First-principles data

r²SCAN run on Dy2O3 (Ia-3), Ce on Dy's site, on the 8a site with 6 O neighbours at a mean 2.28 Å (remark: the spin is unsure) finished: number of unpaired electrons outside 4f shells in charge state +1 = 0.0, number of unpaired electrons outside 4f shells in charge state 0 = 1, number of unpaired electrons outside 4f shells in charge state -1 = 2